DFT results

[HSE06] 4H-SiC, C–vacancy defect pair (CSi–VSi), 4H polytype, charge -2, spin 1, on the hexagonal site of Si and the quasi-cubic site of Si, about C1 symmetry, nucleus: C with 4 Si at 1.87 to 1.90 Å, 2.92 Å from the atom with the most spin, mean of 2 alike: isotropic HFCC for ¹³C = 10.5 MHz, b(¹³C) (where A∥ = a + 2b) = 1.73 MHz, net unpaired spin inside the atomic Voronoi polyhedron = 0.032 electrons, atomic s spin population ρs (PAW sphere) = 0.003 electrons, integrated p spin density inside the atomic PAW sphere = 0.017 electrons
[r²SCAN + one-dimensional multiphonon theory with HSE06 coupling] hexagonal La2O3 (space group No. 164), interstitial H atom (H_i), total spin moment of 1 μB in the 0 charge state and 0 μB in the -1 charge state, with a metastable structure in the 0 charge state (remark: one charge is never the lowest (negative U); such values missed their lab check badly, and real capture can be far faster): direct nonradiative multiphonon electron capture cross section at T = 300 K, initial charge state 0 = 1.4e-23 cm²
[r²SCAN+rVV10] clean Si(001)-(2×1) with a top layer of Ge, neutral In atom on Si's site, 2.36 nm² supercell (remark: includes a rearrangement of the surface): mean length of the In atom's bonds to the host (in the fourth atomic layer (under a dimer row)) = 2.61 Å
[HSE06-D3(BJ)//r²SCAN+rVV10] a-SiO2 with a surface OH coverage of 4.1 per nm², reaction O-H* + SiMe3(NEt2) → O-SiMe3* + HNEt2 (SiMe3(NEt2) = (diethylamino)trimethylsilane), surface cell area 1.45 nm² (remark: r2SCAN+rVV10 missed its lab check on barriers; one patch of a glass that a learned potential made; the adsorbed and transition states count from slightly different forms of the surface; the reference surface relaxed to a lower form; the slab has a lower form): energy barrier with respect to the adsorbed state = 0.43 eV
[HISS] a regular Al-O bond near the interface of amorphous Al2O3 on β-Ga2O3(-201), 1.7 Å into the amorphous Al2O3 from interface 1, total charge 0, reaction: among the atoms of Al-O + H2, a step that breaks Al-O and forms Al-H (remark: one path at one site in one model; an end point may not be fully relaxed; not checked against measurements): energy of the final state with respect to the neutral site plus free H2 = 2.07 eV
[transition-state theory on optB88-vdW//r²SCAN+rVV10] hydroxylated monoclinic ZrO2(-111) with 4.5 bridging OH nm⁻², HfCl4 adsorbed on a full inhibitor layer of butanethiol (bound by BuSH + OH* → C4H9S* + H2O; 3.0 per nm²), 1.33 nm² periodic slab, gas held at 10 Pa (remark: not checked against measurements; with estimated vibrations): log10 of the fractional coverage of physisorbed or chemisorbed intact molecules in equilibrium with the gas at 250 °C, not counting reactions = 0.0
[rev-vdW-DF2//r²SCAN+rVV10] bare Mo(110), reaction MoO2Cl2 → MoO2Cl* + Cl* at a full inhibitor layer of trichloro(propyl)silane (bound by Si(nPr)Cl3 → SiC3H7* + 3 Cl*; 2.0 per nm²), 1.54 nm² cell (remark: not checked against measurements; the inhibitors move aside, over an unknown barrier; the top may be a constrained point on the way into the layer): transition-state energy relative to the separated reactants = -0.53 eV
[PBEsol on rescaled r²SCAN geometries] Ir (space group No. 225), O bound to a monovacancy, equilibrated vacancies, P_O2 = 1 bar, provided no compound phase forms (remark: not checked against measurements): log10 of the oxygen solubility (atoms per host atom) at 100 °C = -30.9, log10 of the oxygen solubility (atoms per host atom) at 400 °C = -18.9, log10 of the oxygen solubility (atoms per host atom) at 800 °C = -13.2
[LAK on r²SCAN geometries] amorphous indium gallium zinc oxide with an atomic ratio of In:Ga:Zn = 5:1:6, O atom (bonded to 2 In and 2 Zn; 3.80 Å from the defect) at an O vacancy holding two H (charge 0; as two H on metals; the missing O was bonded to 1 In and 3 Zn; nearest metals Zn at 1.9 Å, Zn at 1.9 Å, In at 2.1 Å, Zn at 2.2 Å and In at 3.6 Å) (remark: such values missed their lab check; a learned potential made the glass): oxygen-17 quadrupolar coupling C_Q = -3.09 MHz
[PBEsol ΔSCF on r²SCAN+rVV10 geometries] bare (111)-oriented rhodium surface, C atom (in C4MoO4; bonded to O and Mo, and to 3 Rh of the surface) of reacted Mo(CO)6 (split into C4MoO4 (on Rh) and 2 × CO (on Rh)), adsorbate coverage of 1.01 per nm² (remark: its lab check passed, but had no case like this; other products may be lower): C 1s core-level binding energy relative to EF (calibrated against one experimental peak) = 285.46 eV
[HSE06] zinc-blende InSb, Ru dopant on an In site (RuIn): closest ruthenium–antimony distance, charge state 0 = 2.58 angstrom, Ru displacement from the ideal lattice site, charge state 0 = 0.03 angstrom
[ωB97M-V/C-PCM//B3LYP-D4] wet chemical oxidation of the Si-Si bond in silicon (cluster model SiF3-SiH3) by aqueous HO2⁻, pathway other than the lowest located, oxidation via two or more elementary steps, 3 additional waters treated explicitly, 1 molar etchant (remark: this method missed its lab check): ΔG‡(25 °C, largest rise from reactants or any earlier minimum) = 70.3 kJ mol⁻¹
[HSE06] Cl on O's site in amorphous In-Ga-Zn oxide (In:Ga:Zn = 3:2:1), at an O site originally bonded to Zn at 2.01 Å, In at 2.04 Å, In at 2.10 Å (remark: a learned potential made the glass; not checked against measurements; one site in one model; the ion has left its site, so it's more like an interstitial near a neutral vacancy): E_CBM - E(−/+) = -0.67 eV
[r²SCAN-D4//ωB97X-D3(BJ)] intermediate of the gas-phase ligand exchange Ir(CH2CHCHCH2)Cp + AlH3 → IrH(CH2CHCHCH2) + AlH2Cp, singlet state, old and new bonds both present (remark: not checked against measurements): enthalpy relative to the separated reactants at 298 K = -112.2 kJ mol⁻¹
[RPBE] Ir5 cluster adsorbed on clean RuAl(110), without surface reaction (remark: the same calculation in r2SCAN+rVV10 missed its lab check; a larger cell may hold a lower, longer shape): energy of the heaped or upright form less the flat-lying form = 0.86 eV
[rev-vdW-DF2] subsurface interstitial O under the Si-terminated tetragonal MoSi2(112) surface, the most weakly bound atom of an adsorbed layer of 4.8 O atoms/nm² (4 per cell), with the others left on the surface, most stable site up to 2.15 Å deep: frozen-host frequency of the lowest-lying of the three vibrational modes of the oxygen atom = 367 cm^-1, middle of the three vibrational frequencies of O (host atoms fixed) = 481 cm^-1, ν_max(O) (highest of 3 modes, fixed host) = 626 cm^-1